{"compound": "RbCu₃Te₂", "space_group": "P-3m1, #164", "system": "Ni_Cu", "method": "the study of a defect (r2SCAN, against HSE06's band edges)", "E_form (mid-gap Fermi level, growth conditions favoring the defect) [eV]": 0.68}
{"compound": "Cs2InAlTe4", "space_group": "C2", "system": "Sb on Te's site", "method": "the study of a defect (r2SCAN+rVV10, against HSE06's band edges)", "E_form (mid-gap Fermi level, growth conditions favoring the defect) [eV]": 0.96}
{"compound": "Ba₃HfO₅", "space_group": "Amm2, #38", "system": "Hᵢ", "method": "the study of a defect (r2SCAN, against HSE06's band edges)", "E_form (mid-gap Fermi level, growth conditions favoring the defect) [eV]": 0.19}
{"compound": "GeSi₁₃C₁₄", "space_group": "Pmm2, #25", "system": "V_C", "method": "the study of a defect (r2SCAN+rVV10, against HSE06's band edges)", "E_form (mid-gap Fermi level, growth conditions favoring the defect) [eV]": 2.62}
{"compound": "Li₂PbO₂", "space_group": "C2/c, #15", "system": "F_O", "method": "the study of a defect (r2SCAN, against HSE06's band edges, with one trapped carrier's self-interaction removed)", "E_form (mid-gap Fermi level, growth conditions favoring the defect) [eV]": 0.36}
{"compound": "ScAlO₃ perovskite", "system": "Hᵢ", "method": "the study of a defect (r2SCAN, against HSE06's band edges)", "E_form (mid-gap Fermi level, growth conditions favoring the defect) [eV]": 1.93}
{"compound": "T2-MgAl₂C₂", "space_group": "P-3m1, #164", "system": "Be_Al", "method": "the study of a defect (r2SCAN, against HSE06's band edges)", "E_form (mid-gap Fermi level, growth conditions favoring the defect) [eV]": 0.48}
{"compound": "HgCdTe₂", "space_group": "P4₂/m, #84", "system": "Sb_Te", "method": "the study of a defect (r2SCAN+rVV10, against HSE06's band edges, with one trapped carrier's self-interaction removed)", "E_form (mid-gap Fermi level, growth conditions favoring the defect) [eV]": 1.09}
{"compound": "vacancy-ordered double perovskite Cs₂HfI₆", "system": "Te_I", "method": "the study of a defect (r2SCAN+rVV10, against HSE06's band edges)", "E_form (mid-gap Fermi level, growth conditions favoring the defect) [eV]": 1.27}
{"compound": "Ta₃O₇Br", "space_group": "Cmcm, #63", "system": "Zr_Ta", "method": "the study of a defect (r2SCAN+rVV10, against HSE06's band edges, with one trapped carrier's self-interaction removed)", "E_form (mid-gap Fermi level, growth conditions favoring the defect) [eV]": 1.68}
{"compound": "BeGa2O4", "space_group": "R-3", "system": "interstitial H", "method": "the study of a defect (r2SCAN, against HSE06's band edges)", "E_form (mid-gap Fermi level, growth conditions favoring the defect) [eV]": 0.36}
{"compound": "Cs3CuSi4", "space_group": "P-4m2", "system": "Ni on Cu's site", "method": "the study of a defect (r2SCAN, against HSE06's band edges)", "E_form (mid-gap Fermi level, growth conditions favoring the defect) [eV]": 1.67}
{"compound": "CuHg2AlTe4", "space_group": "I-4", "system": "interstitial H", "method": "the study of a defect (r2SCAN+rVV10, against HSE06's band edges)", "E_form (mid-gap Fermi level, growth conditions favoring the defect) [eV]": 1.70}
{"compound": "Lu₂Sn₂O₇", "space_group": "Fd-3m, #227", "system": "Ga_Sn", "method": "the study of a defect (r2SCAN, against HSE06's band edges, with one trapped carrier's self-interaction removed)", "E_form (mid-gap Fermi level, growth conditions favoring the defect) [eV]": 0.47}
{"compound": "Cu₂MgGeTe₄", "space_group": "I-42m, #121", "system": "Hᵢ", "method": "the study of a defect (r2SCAN+rVV10, against HSE06's band edges)", "E_form (mid-gap Fermi level, growth conditions favoring the defect) [eV]": 1.79}
{"compound": "Ba₃PtZrSe₂S₄", "space_group": "Cc, #9", "system": "Na_Ba", "method": "the study of a defect (r2SCAN, against HSE06's band edges, with one trapped carrier's self-interaction removed)", "E_form (mid-gap Fermi level, growth conditions favoring the defect) [eV]": 0.23}
{"compound": "Ba₃MoN₄", "space_group": "Pbca, #61", "system": "C_N", "method": "the study of a defect (r2SCAN, against HSE06's band edges)", "E_form (mid-gap Fermi level, growth conditions favoring the defect) [eV]": 1.51}
{"compound": "AlSiTe₃", "space_group": "P-31m, #162", "system": "Hᵢ", "method": "the study of a defect (r2SCAN+rVV10, against HSE06's band edges)", "E_form (mid-gap Fermi level, growth conditions favoring the defect) [eV]": 1.61}
{"compound": "Be₄GeSi₂BC₃N", "space_group": "R3m, #160", "system": "Hᵢ", "method": "the study of a defect (r2SCAN, against HSE06's band edges)", "E_form (mid-gap Fermi level, growth conditions favoring the defect) [eV]": 1.85}
{"compound": "BeSi₃As₂", "space_group": "Cmc2₁, #36", "system": "Hᵢ", "method": "the study of a defect (r2SCAN, against HSE06's band edges)", "E_form (mid-gap Fermi level, growth conditions favoring the defect) [eV]": 1.83}
{"compound": "Ag₂CdGeTe₄", "space_group": "I-4, #82", "system": "Hᵢ", "method": "the study of a defect (r2SCAN+rVV10, against HSE06's band edges)", "E_form (mid-gap Fermi level, growth conditions favoring the defect) [eV]": 1.59}
{"compound": "Zn₂GaPN₄", "space_group": "I-4, #82", "system": "Cu_Ga", "method": "the study of a defect (r2SCAN, against HSE06's band edges)", "E_form (mid-gap Fermi level, growth conditions favoring the defect) [eV]": 3.51}
{"compound": "famatinite-type InGa3P4", "space_group": "I-42m", "system": "interstitial H", "method": "the study of a defect (r2SCAN, against HSE06's band edges)", "E_form (mid-gap Fermi level, growth conditions favoring the defect) [eV]": 2.19}
{"compound": "CaPbMg₁₄Te₁₆", "space_group": "P-4m2, #115", "system": "Hᵢ", "method": "the study of a defect (r2SCAN, against HSE06's band edges)", "E_form (mid-gap Fermi level, growth conditions favoring the defect) [eV]": 1.15}